Crystal, System, Functional, Remark, Result
reactant complex of the gas-phase oxygen transfer RhCl3 + N2O → RhOCl3 + N2, spin singlet, ωB97X-D3(BJ), -, length of the N–O bond that is cleaved in the reaction 1.20 Å; N-O MBO (bond broken on reaction) 1.39; d(Rh–O) for the bond formed by the reaction 2.26 Å; MBO(Rh–O) for the bond formed during the reaction 0.23
F⁺ fragment ion production via e⁻ + CF3O → COF2 + F⁺ + 2e⁻ in the gas phase, parent molecule: trifluoromethoxy radical, CCSD(T)//ωB97X-D3(BJ), not checked against measurements, thermochemical onset at 0 K 18.33 eV